NbV2O6 in P1 | HSE06 | computed E_gap: 2.4 eV
Ca2YGaTe5 in Cmc21 | HSE06 | computed E_gap: 1.4 eV
RaSr2Sb2 in P-3m1 | HSE06 | computed E_gap: 1.9 eV
K3Ag2ZnF9 in C2/m | HSE06 | computed E_gap: 0.2 eV
Tl2AlCr2Te6 in C2/m | HSE06 | computed E_gap: 0.0 eV
BaBi2Se4 in Cmcm | HSE06 | computed E_gap: 1.1 eV
CsYZnTe2Se in Cmcm | r2SCAN+rVV10 | computed E_gap: 1.7 eV
Na2BeSnF6 in P1 | HSE06 | computed E_gap: 5.6 eV
Tl4PuCl7 in C2/m | r2SCAN+rVV10 | computed E_gap: 1.1 eV
Sn3Te4 in R-3m | HSE06 | computed E_gap: 0.0 eV
Ti2IrPdAl2 in P-6m2 | r2SCAN | computed E_gap: 0.0 eV
C10H10ClNO3 in P-1 | HSE06 | computed E_gap: 3.2 eV
Gd6UO12 in R-3 | HSE06 | computed E_gap: 3.6 eV
CaMnP2 in P4/nmm | HSE06 | computed E_gap: 0.0 eV
Mg14HfCu in Amm2 | r2SCAN | computed E_gap: 0.0 eV
MnSbSe3 in Pnma | HSE06 | computed E_gap: 0.0 eV
LiCm2HO3 in Immm | HSE06 | computed E_gap: 3.2 eV
Na2ZnS2 in P2_1/c | HSE06 | computed E_gap: 3.5 eV
La3Pt in Cmcm | r2SCAN | computed E_gap: 0.0 eV
CuNbF6 in Fm-3m | HSE06 | computed E_gap: 1.9 eV
RbKLi2Te2 in P4mm | HSE06 | computed E_gap: 3.2 eV
Ce6B2C3Br3 in P2/m | HSE06 | computed E_gap: 0.0 eV
PaHSeBr in R3m | HSE06 | computed E_gap: 2.0 eV
Nb9O21(PO4) in C2 | HSE06 | computed E_gap: 3.7 eV
Ni3Te4Se2 in C2/m | HSE06 | computed E_gap: 0.0 eV
C5H6AgN3O2 in Fdd2 | HSE06 | computed E_gap: 3.0 eV
LiNiAmF6 in P-31c | HSE06 | computed E_gap: 3.6 eV
TiPt5Si in P4/mmm | HSE06 | computed E_gap: 0.0 eV
CaRh2O6 in P-31m | r2SCAN | computed E_gap: 0.3 eV
D023 TiAl3 | r2SCAN | computed E_gap: 0.0 eV [observed: TiAl3 (phase not stated): band gap 0 eV (metallic, no gap)]
TaCo2Au in P4/mmm | r2SCAN | computed E_gap: 0.0 eV
MgAs2I8 in P-1 | r2SCAN+rVV10 | computed E_gap: 2.0 eV